Simulation summary

According to r²SCAN ΔSCF on r²SCAN+rVV10 geometries, an F atom (in C2F3O2; bonded to C; one of 2 alike) of reacted CF3COOH (split into C2F3O2 (on Al) and H (on O)) on bare, unpassivated (0001) surface of the α polymorph of Al₂O₃ (surface coverage 0.73 nm⁻²) (remark: not checked against measurements; other products may be lower) has an EB(F 1s) − EB(F 1s, F bonded to C in CF₃COOH gas) of -0.56 eV, an initial-state contribution to the fluorine 1s chemical shift from fluorine bonded to carbon in CF₃COOH vapour of 0.41 eV and a F 1s final-state shift (screening part only) vs. C-bonded F in CF₃COOH(g) of -0.97 eV.
According to HSE06 ΔSCF on r²SCAN+rVV10 geometries, an F atom (bonded to Sn; accepting an H bond from O; one of 2 alike) of intact adsorbed SnF4 on α-cristobalite SiO₂(101) with 4.9 Q³ silanols/nm² (surface coverage 0.61 nm⁻²) (remark: not checked against measurements) has an EB(F 1s) − EB(F 1s, F bonded to Sn in SnF₄ gas) of -1.98 eV.
According to HSE06 ΔSCF on r²SCAN+rVV10 geometries, an F atom (bonded to Si of the surface; one of 2 alike) of reacted XeF2 (split into Xe (with no bond to the surface) and 2 × F (on Si)) on H/Si(100)-(2×1) (1 ML, one H per dimer atom) (surface coverage 0.85 nm⁻²) (remark: not checked against measurements; other products may be lower) has an EB(F 1s) − EB(F 1s, F bonded to Xe in XeF₂ gas) of -1.06 eV.
At the HSE06 ΔSCF on r²SCAN+rVV10 geometries level, an F atom (in F5W; bonded to W, and to Hf of the surface; F-W 2.11 Å, F-surface Hf 2.09 Å) of the adsorbed product of the step O-H* + WF6 → O-WF5* + HF on hydroxylated monoclinic HfO₂(1̄11) surface (2.3 terminal OH/nm², 2.3 bridging OH/nm²) (surface coverage 0.76 nm⁻²) (remark: not checked against measurements; the product may have lower forms) shows an EB(F 1s) − EB(F 1s, F bonded to W in WF₆ gas) of -3.18 eV.